First-principles data

1. Mg3ZnO4 (space group C2/m): DFT (PBEsol) minimum first-shell distance around Zn 2.134 angstrom, longest Zn bond length in the first coordination shell 2.140 angstrom